First-principles data

| compound | space group | theory | correction by AFQMC to the cohesive energy [eV per atom] |
|---|---|---|---|
| Sr<sub>3</sub>AlN<sub>3</sub> | P6<sub>3</sub>/m, no. 176 | AFQMC on cohesion (against r²SCAN) | -0.07 |